Simulation summary

r²SCAN+rVV10//rev-vdW-DF2 run on conversion of surface-bound AlH(N(CH3)3) to surface-bound Al(N(CH3)3) plus one H adatom on the aluminum/iridium-terminated (110) face of IrAl (remark: the same calculation in rev-vdW-DF2 missed its lab check; a bond is so stretched that an adsorbate may be little more than its pieces) finished: forward activation barrier from the adsorbed reactant = 0.09 eV
hybrid DFT (HSE06) run on double Se vacancy on adjacent sites, one on each face of the sheet, in unsupported monolayer 1T-SnSe2 finished: stable charge state, max. = 2 e, most negative thermodynamically stable charge = 0.00 e
DFT-PBEsol run on Al3Sc (space group Pm-3m), Cr on Al's site finished: local magnetic moment of the Cr defect atom, positive when parallel to the cell's total moment = 2.91 Bohr magnetons
r²SCAN-D4//PBE0-D3(BJ) run on gas-phase reaction WOF4(NCMe) → WOF4 + MeCN, NCMe: acetonitrile (remark: this method missed its lab check) finished: bond dissociation enthalpy at 298 K = 72.4 kJ mol⁻¹
r²SCAN with semicore states run on a-InGaZnO (In:Ga:Zn = 4:1:1), O atom (bonded to 1 In, 1 Ga and 2 Zn at 1.85 to 2.32 Å), pristine, quenched model 3 (remark: such values missed their lab check; a learned potential made the glass) finished: ¹⁷O quadrupolar coupling constant C_Q = -3.24 MHz
optB88-vdW//rev-vdW-DF2 run on the reaction Mo(N(CH3)2)4* → Mo(CH3NCH2)(N(CH3)2)3* + H* on Mo(110) precovered with 9.1 C per nm², 1.75 nm² cell (remark: the same calculation in rev-vdW-DF2 missed its lab check on clean surfaces' barriers; the surface itself rearranges; the layer rearranges into a lower form than its reference; the layer has a lower arrangement that the search missed; counts from the reactant's rearranged layer; may include a further rebuilding of the surface) finished: reverse activation energy relative to the separately adsorbed products = 1.61 eV
HSE06-D3(BJ)//r²SCAN+rVV10 run on bare α-Al2O3(0001), reaction InMe3 → InMe2* + Me* (dissociative adsorption), computational cell spanning 1.37 nm^2 (remark: not checked against measurements; other bonds change too) finished: final-state energy referenced to the separated reactants = -2.74 eV
harmonic transition-state theory on optB88-vdW//rev-vdW-DF2 run on breakup of surface-bound Ti(CH3CH(CH2)CH3)Cl3 into TiCl3 and CH3CH(CH2)CH3 adsorbates on aluminum-terminated gamma-TiAl(110) (remark: the same calculation in rev-vdW-DF2 missed its lab check on barriers) finished: base-10 logarithm of the forward reaction rate constant in s⁻¹ at 200 °C = 7.4, base-10 logarithm of the forward reaction rate constant in s⁻¹ at 300 °C = 8.5, base-10 logarithm of the forward reaction rate constant in s⁻¹ at 400 °C = 9.3, log10 of the backward rate constant in site⁻¹ s⁻¹ at 300 °C and unit coverages = 9.7